We ran r2SCAN+U on O27Sr12Ti8 (P-1) and found that its mean Bader charge on strontium atoms is 1.60 e, its mean Bader charge on titanium atoms is 2.26 e and its mean Bader charge on oxygen atoms is -1.38 e.

We ran r2SCAN on Ag3RuBr2F6 (C2/m) and found that its mean Bader charge on silver atoms is 0.65 e, its mean Bader charge on ruthenium atoms is 2.45 e, its mean Bader charge on bromine atoms is -0.40 e and its mean Bader charge on fluorine atoms is -0.60 e.

We ran r2SCAN on PSnSr4 (P4/mmm) and found that its mean Bader charge on strontium atoms is 1.28 e, its mean Bader charge on tin atoms is -2.77 e and its mean Bader charge on phosphorus atoms is -2.35 e.

When Hf2FeCu (Fm-3m) is calculated with r2SCAN, the mean Bader charge on hafnium atoms is 1.29 e, the mean Bader charge on iron atoms is -1.41 e and the mean Bader charge on copper atoms is -1.16 e.

We ran r2SCAN+rVV10 on ReCO4N3H6 (P-1) and found that its mean Bader charge on rhenium atoms is 2.93 e, its mean Bader charge on carbon atoms is 1.86 e, its mean Bader charge on oxygen atoms is -0.95 e, its mean Bader charge on nitrogen atoms is -1.31 e and its mean Bader charge on hydrogen atoms is 0.49 e.

We ran r2SCAN+rVV10 on CaMnSe3Sr (Cmcm) and found that its mean Bader charge on strontium atoms is 1.54 e, its mean Bader charge on calcium atoms is 1.48 e, its mean Bader charge on manganese atoms is 0.99 e and its mean Bader charge on selenium atoms is -1.34 e.

When Sr3PtP2 (Pnma) is calculated with r2SCAN+rVV10, the mean Bader charge on strontium atoms is 1.36 e, the mean Bader charge on platinum atoms is -1.05 e and the mean Bader charge on phosphorus atoms is -1.52 e.

We ran r2SCAN on Ag5As (Amm2) and found that its mean Bader charge on silver atoms is 0.05 e and its mean Bader charge on arsenic atoms is -0.23 e.

We ran r2SCAN on O7P2Pd2 (C2/m) and found that its mean Bader charge on palladium atoms is 1.08 e, its mean Bader charge on phosphorus atoms is 3.89 e and its mean Bader charge on oxygen atoms is -1.42 e.

When Mg3B7O13S (I-4c2) is calculated with r2SCAN, the mean Bader charge on magnesium atoms is 1.77 e, the mean Bader charge on boron atoms is 2.43 e, the mean Bader charge on oxygen atoms is -1.65 e and the mean Bader charge on sulfur atoms is -0.89 e.

When Cu3SiSr (Imma) is calculated with r2SCAN, the mean Bader charge on strontium atoms is 1.38 e, the mean Bader charge on copper atoms is -0.35 e and the mean Bader charge on silicon atoms is -0.34 e.

We ran r2SCAN+rVV10 on Al2I8KLi (P-3) and found that its mean Bader charge on potassium atoms is 0.90 e, its mean Bader charge on lithium atoms is 0.91 e, its mean Bader charge on aluminum atoms is 2.19 e and its mean Bader charge on iodine atoms is -0.77 e.

When B4EuIr4 (P42/n) is calculated with r2SCAN, the mean Bader charge on europium atoms is 1.50 e, the mean Bader charge on iridium atoms is -0.54 e and the mean Bader charge on boron atoms is 0.17 e.

When Co2InNNi (P4/mmm) is calculated with r2SCAN, the mean Bader charge on cobalt atoms is 0.34 e, the mean Bader charge on nickel atoms is 0.20 e, the mean Bader charge on indium atoms is 0.43 e and the mean Bader charge on nitrogen atoms is -1.31 e.

When Ir5MgZn6 (Immm) is calculated with r2SCAN, the mean Bader charge on magnesium atoms is 1.62 e, the mean Bader charge on iridium atoms is -0.86 e and the mean Bader charge on zinc atoms is 0.44 e.

When Bi3GeS6 (Cmc21) is calculated with r2SCAN+rVV10, the mean Bader charge on bismuth atoms is 1.32 e, the mean Bader charge on germanium atoms is 1.33 e and the mean Bader charge on sulfur atoms is -0.88 e.

When Pt3Zn (Cmmm) is calculated with r2SCAN, the mean Bader charge on platinum atoms is -0.24 e and the mean Bader charge on zinc atoms is 0.73 e.

We ran r2SCAN+U on BaF6MoRb (P-31c) and found that its mean Bader charge on rubidium atoms is 0.92 e, its mean Bader charge on barium atoms is 1.75 e, its mean Bader charge on molybdenum atoms is 2.15 e and its mean Bader charge on fluorine atoms is -0.80 e.

When MnP2O8 (C2/c) is calculated with r2SCAN+U, the mean Bader charge on manganese atoms is 2.18 e, the mean Bader charge on phosphorus atoms is 3.87 e and the mean Bader charge on oxygen atoms is -1.24 e.

When Bi6ZrO8(PO4)2 (C2) is calculated with r2SCAN, the mean Bader charge on bismuth atoms is 1.99 e, the mean Bader charge on zirconium atoms is 2.71 e, the mean Bader charge on phosphorus atoms is 3.86 e and the mean Bader charge on oxygen atoms is -1.40 e.

When La2Pd4PtGe3 (P-4m2) is calculated with r2SCAN, the mean Bader charge on lanthanum atoms is 1.65 e, the mean Bader charge on palladium atoms is -0.62 e, the mean Bader charge on platinum atoms is -0.79 e and the mean Bader charge on germanium atoms is 0.00 e.

When CoPt4 (R-3m) is calculated with r2SCAN, the mean Bader charge on cobalt atoms is 0.56 e and the mean Bader charge on platinum atoms is -0.14 e.

When Y2Pt2Ag (P4/mbm) is calculated with r2SCAN, the mean Bader charge on yttrium atoms is 1.79 e, the mean Bader charge on platinum atoms is -1.58 e and the mean Bader charge on silver atoms is -0.41 e.

When NbTaZn (Cmmm) is calculated with r2SCAN, the mean Bader charge on tantalum atoms is 0.19 e, the mean Bader charge on niobium atoms is 0.48 e and the mean Bader charge on zinc atoms is -0.66 e.

We ran r2SCAN+U on As2Co3O8 (I-4) and found that its mean Bader charge on cobalt atoms is 1.47 e, its mean Bader charge on arsenic atoms is 2.81 e and its mean Bader charge on oxygen atoms is -1.25 e.

When AlAuMn (P63/mmc) is calculated with r2SCAN, the mean Bader charge on manganese atoms is 0.70 e, the mean Bader charge on gold atoms is -2.42 e and the mean Bader charge on aluminum atoms is 1.71 e.

We ran r2SCAN+rVV10 on As2Cs2S6Sn (P-3m1) and found that its mean Bader charge on cesium atoms is 0.82 e, its mean Bader charge on tin atoms is 1.67 e, its mean Bader charge on arsenic atoms is 0.82 e and its mean Bader charge on sulfur atoms is -0.83 e.

When AgSe2 (Pnnm) is calculated with r2SCAN, the mean Bader charge on silver atoms is 0.41 e and the mean Bader charge on selenium atoms is -0.20 e.

We ran r2SCAN+rVV10 on AgScSnTe3 (Cmcm) and found that its mean Bader charge on silver atoms is -0.02 e, its mean Bader charge on scandium atoms is 1.68 e, its mean Bader charge on tin atoms is 0.80 e and its mean Bader charge on tellurium atoms is -0.82 e.

We ran r2SCAN on NdIr5 (P6/mmm) and found that its mean Bader charge on neodymium atoms is 1.75 e and its mean Bader charge on iridium atoms is -0.35 e.

When Br6K2PbSr (P21/c) is calculated with r2SCAN+rVV10, the mean Bader charge on potassium atoms is 0.86 e, the mean Bader charge on strontium atoms is 1.58 e, the mean Bader charge on lead atoms is 1.22 e and the mean Bader charge on bromine atoms is -0.75 e.

When BaCaO6Zr2 (Cmmm) is calculated with r2SCAN, the mean Bader charge on barium atoms is 1.56 e, the mean Bader charge on calcium atoms is 1.66 e, the mean Bader charge on zirconium atoms is 2.65 e and the mean Bader charge on oxygen atoms is -1.42 e.